At the HSE06 ΔSCF on r2SCAN geometries level, a Te-on-O substitution in beta-gallium(III) oxide (charge +2, on the O site with 3 Ga at 1.84 to 1.94 Å, atom: Ga with 5 O at 1.91 to 2.15 Å and 1 Te at 2.53 Å, 2.5 Å from the defect) (remark: such values missed their lab check, which had only other elements) shows a Ga 2p core-level shift relative to the same site in the perfect crystal of 0.55 eV and a Ga 2p BE shift referenced to the mean over Ga sites in the pristine host of 0.50 eV. According to r2SCAN ΔSCF, a Ga atom (with a share of the trapped electrons; neighbours O at 1.88, 1.94 and 1.96 Å; nearest metal Ga at 2.59 Å; 1.41 Å from the defect) at an O vacancy (charge 0; the missing O was bonded to 3 Ga and 1 Zn; nearest metals Ga at 1.4 Å, Ga at 1.8 Å, Ga at 2.4 Å, Zn at 2.5 Å and Ga at 3.7 Å) in In-Ga-Zn oxide (amorphous, 1:4:1 metal atomic ratio) (remark: not checked against measurements; a learned potential made the glass) has a core-electron binding energy shift ΔCEBE of Ga 2p from the Ga mean in the defect-free film of -0.74 eV. At the LAK ΔSCF on r2SCAN geometries level, a Ga atom (neighbours O at 1.83, 1.86 and 1.88 Å; H at 1.61 Å; nearest metal Ga at 3.05 Å; 1.61 Å from the defect) at an O vacancy holding two H (charge 0; as two H on metals; the missing O was bonded to 1 Ga and 2 Zn; nearest metals Ga at 1.9 Å, Zn at 1.9 Å, Zn at 2.1 Å, Zn at 3.1 Å and Ga at 3.3 Å) in amorphous In-Ga-Zn oxide (In:Ga:Zn = 1:1:2) (remark: not checked against measurements; a learned potential made the glass) shows a core-electron binding energy shift ΔCEBE of Ga 2p from the Ga mean in the defect-free film of 0.13 eV. At the HSE06 ΔSCF level, a Ga atom (bonded to 3 N at 1.96 to 1.97 Å and 1 Ga at 2.85 Å; 1.9 Å from the defect's centre; 3.7 Å into the GaN from the interface) at an N vacancy (charge 0; spin moment 1 μB; 4.4 Å into the GaN from the interface) in a stack of SiO2 on GaN(1-100) (remark: atoms' shifts narrowly missed their lab check; one small model of the interface; the mean of any spin-split line) shows a Ga 2p BE shift (reference: mean line position inside defect-free GaN) of -0.24 eV. According to PBEsol ΔSCF on HSE06 geometries, a Ga atom (bonded to 4 O at 1.78 to 2.08 Å; 4.5 Å from the defect's centre; 1.2 Å into the β-Ga2O3 from the interface) at interstitial H (charge +1; 0.3 Å into the β-Ga2O3 from the interface) in a stack of SiO2 (amorphous) on Ga2O3(-201) (β phase) (remark: atoms' shifts narrowly missed their lab check; one small model of the interface; a lower structure may be missing) has a Ga 2p binding energy shift with respect to the same atom without the defect of 0.38 eV, an initial-state contribution to the Ga 2p core-level shift relative to the same atom without the defect of 0.40 eV and a Ga 2p chemical shift due to final-state effects, relative to the same atom in the defect-free system of -0.02 eV. At the HSE06 ΔSCF on r2SCAN geometries level, a Ga atom (neighbours O at 1.85, 1.86, 1.93 and 1.94 Å; H at 1.87 Å; nearest metal Zn at 2.86 Å; 1.87 Å from the defect) at interstitial H (charge -1; as H on metal; nearest metals Ga at 1.9 Å, In at 1.9 Å, Ga at 3.0 Å, Ga at 3.2 Å and Ga at 3.3 Å) in In-Ga-Zn oxide (amorphous, 2:3:1 metal atomic ratio) (remark: not checked against measurements; a learned potential made the glass; usually not the lowest form at this charge; without the cell's charged background, about 0.2 eV higher per unit of positive charge) shows a core-electron binding energy shift ΔCEBE of Ga 2p from the Ga mean in the defect-free film of -0.09 eV. At the HSE06 ΔSCF on r2SCAN geometries level, a Ga atom (with a share of the trapped electrons; neighbours O at 1.85, 1.87 and 1.94 Å; nearest metal Ga at 2.59 Å; 3.73 Å from the defect) at interstitial H (charge -1; as a hydroxyl; nearest metals Zn at 2.2 Å, Zn at 2.4 Å, Ga at 2.5 Å, Ga at 3.0 Å and Ga at 3.0 Å) in a-Ga-Zn-O (cation ratio Ga:Zn = 1:1) (remark: not checked against measurements; a learned potential made the glass; metals trap two of the electrons; includes a lasting rearrangement of the glass; without the cell's charged background, about 0.2 eV higher per unit of positive charge) shows a core-electron binding energy shift ΔCEBE of Ga 2p from the Ga mean in the defect-free film of -0.34 eV. According to r2SCAN ΔSCF, a Ga atom (neighbours O at 1.80, 1.81, 1.86 and 1.89 Å; nearest metal Ga at 2.96 Å) in a-Ga-Zn-O (cation ratio Ga:Zn = 2:1) (defect-free, melt-quenched sample 4) (remark: not checked against measurements; a learned potential made the glass) has a core-electron binding energy shift ΔCEBE of Ga 2p from the Ga mean in the defect-free film of -0.03 eV. According to r2SCAN ΔSCF, a Ga atom (with a share of the trapped electrons; neighbours O at 1.84, 1.91 and 1.97 Å; nearest metal Ga at 2.43 Å; 1.39 Å from the defect) at an O vacancy with one H 2.9 Å away (charge -1; as H on metal; the missing O was bonded to 4 Ga; the metals nearest to the vacant site are Ga at 1.4 Å, Ga at 1.5 Å, Ga at 2.4 Å, Ga at 3.5 Å and Ga at 3.8 Å) in a-In-Ga-O (cation ratio In:Ga = 1:5) (remark: not checked against measurements; a learned potential made the glass; metals trap two of the electrons, and in HSE06 such forms are almost never as stable as charge +1; without the cell's charged background, about 0.2 eV higher per unit of positive charge) has a core-electron binding energy shift ΔCEBE of Ga 2p from the Ga mean in the defect-free film of -0.66 eV. According to HSE06 ΔSCF on r2SCAN geometries, a Ga atom (with a share of the trapped electrons; neighbours O at 1.88, 1.90 and 1.92 Å; nearest metal In at 2.58 Å; 1.55 Å from the defect) at an O vacancy with one H 4.2 Å away (charge -1; as H on metal; the missing O was bonded to 1 In and 3 Zn; the metals nearest to the vacant site are Ga at 1.5 Å, In at 1.8 Å, Zn at 2.5 Å, Zn at 2.6 Å and Zn at 3.3 Å) in amorphous In-Ga-Zn oxide (In:Ga:Zn = 1:1:4) (remark: not checked against measurements; a learned potential made the glass; metals trap two of the electrons, and in HSE06 such forms are almost never as stable as charge +1; without the cell's charged background, about 0.2 eV higher per unit of positive charge) has a core-electron binding energy shift ΔCEBE of Ga 2p from the Ga mean in the defect-free film of -0.30 eV. At the HSE06 ΔSCF on r2SCAN geometries level, the Ga–La complex (Ga_{Hf}–La_{Hf}) in ordered Hf0.5Zr0.5O2 in Pc (polar orthorhombic phase, Hf and Zr in alternate (001) planes, charge -2, atom: Ga with 5 O at 1.91 to 2.29 Å, part of the defect) (remark: such values missed their lab check, which had only other elements) shows a Ga 2p core-level shift with respect to Ga_Hf in the -1 charge state of -0.08 eV. At the HSE06 ΔSCF on r2SCAN geometries level, a Ga atom (with a share of the trapped electrons; neighbours O at 1.90, 1.96, 2.02 and 2.07 Å; nearest metal In at 2.71 Å; 4.5 Å from the defect) at interstitial H (charge -1; as a hydroxyl; nearest metals Ga at 2.3 Å, Ga at 2.4 Å, In at 2.6 Å, In at 2.8 Å and Ga at 3.0 Å) in a-In-Ga-O (cation ratio In:Ga = 2:1) (remark: not checked against measurements; a learned potential made the glass; it may ionize in a larger cell; metals trap two of the electrons, and in HSE06 such forms are almost never as stable as charge +1; includes a lasting rearrangement of the glass; without the cell's charged background, about 0.2 eV higher per unit of positive charge) shows a core-electron binding energy shift ΔCEBE of Ga 2p from the Ga mean in the defect-free film of -0.45 eV.